hexagonal BN, B-on-N antisite defect adjacent to an interstitial H atom, at the experimental lattice parameters, charge state +1 by DFT-r2SCAN (remark: such values missed their lab check, which had only other elements) -> initial-state shift in B 1s core-electron binding energy (ΔCEBE) from its perfect-crystal value, for a single atom 0.6 Å from the defect center 0.23 eV, initial-state shift in B 1s core-electron binding energy (ΔCEBE) from its perfect-crystal value, for a single atom 1.5 Å from the defect center 2.09 eV, initial-state B 1s core-level shift (CLS) in binding energy vs. pristine bulk, mean over 2 atoms 2.0 Å from the defect centre -0.08 eV, initial-state shift in B 1s core-electron binding energy (ΔCEBE) from its perfect-crystal value, for a single atom 2.5 Å from the defect center 0.93 eV, initial-state B 1s core-level shift (CLS) in binding energy vs. pristine bulk, mean over 2 atoms 2.9 Å from the defect centre 1.26 eV, initial-state B 1s core-level shift (CLS) in binding energy vs. pristine bulk, mean over 2 atoms 3.3 Å from the defect centre 0.75 eV